## N on O's site with added H near the interface of amorphous HfO2 on amorphous InGaZn4O7, 2.7 Å into the amorphous InGaZn4O7 from interface 1
TASK results
remark: one site in one model; shallow levels aren't counted; the passivant doesn't stay bonded at the defect; includes a wider rearrangement of the stack; its depth differs with its charge
q(EF = E_VBM), a-InGaZn4O7: 5 e